First-principles data

At the r2SCAN level, Cs2Mo3O10 (C2/c) shows a mean Bader charge (Cs) of 0.93 e, a mean Bader charge (Mo) of 2.75 e and a mean Bader charge (O) of -1.01 e.
At the r2SCAN level, Al₄La₃ (Cmcm, No. 63) shows a mean Bader charge (La) of 1.13 e and a mean Bader charge (Al) of -0.85 e.
At the r2SCAN level, ordered CaIrGe₀.₅Si₀.₅ (P4mm, No. 99) shows a mean Bader charge (Ca) of 1.33 e, a mean Bader charge (Ir) of -1.25 e, a mean Bader charge (Ge) of -0.44 e and a mean Bader charge (Si) of 0.28 e.
According to r2SCAN, AlIr₂Mg₃ (Fd3̄m, No. 227) has a mean Bader charge (Mg) of 1.53 e, a mean Bader charge (Ir) of -3.28 e and a mean Bader charge (Al) of 1.98 e.
At the r2SCAN level, Sc₅Si₂Te₂ (Cmce, No. 64) shows a mean Bader charge (Sc) of 1.43 e, a mean Bader charge (Si) of -2.06 e and a mean Bader charge (Te) of -1.52 e.
At the r2SCAN level, Pd₄SrB (Pnma, No. 62) shows a mean Bader charge (Sr) of 1.39 e, a mean Bader charge (Pd) of -0.40 e and a mean Bader charge (B) of 0.21 e.
According to r2SCAN, Ga₆MnLa₂ (Fm3̄m, No. 225) has a mean Bader charge (La) of 1.39 e, a mean Bader charge (Mn) of 0.38 e and a mean Bader charge (Ga) of -0.53 e.
At the r2SCAN level, PdCa₄Ge₃ (Pmm2, No. 25) shows a mean Bader charge (Ca) of 1.36 e, a mean Bader charge (Pd) of -1.51 e and a mean Bader charge (Ge) of -1.30 e.
According to r2SCAN, Ag2Al (Pnma) has a mean Bader charge (Ag) of -0.50 e and a mean Bader charge (Al) of 1.00 e.
At the r2SCAN+U+rVV10 level, CoCuKBr₅ (C2/c, No. 15) shows a mean Bader charge (K) of 0.86 e, a mean Bader charge (Cu) of 0.84 e, a mean Bader charge (Co) of 1.08 e and a mean Bader charge (Br) of -0.56 e.
At the r2SCAN level, InAu₂La₅ (I4/mcm, No. 140) shows a mean Bader charge (La) of 1.12 e, a mean Bader charge (Au) of -1.84 e and a mean Bader charge (In) of -1.92 e.
At the r2SCAN level, YAg₂Cs₃F₉ (P3̄m1, No. 164) shows a mean Bader charge (Cs) of 0.92 e, a mean Bader charge (Ag) of 1.02 e, a mean Bader charge (Y) of 2.35 e and a mean Bader charge (F) of -0.79 e.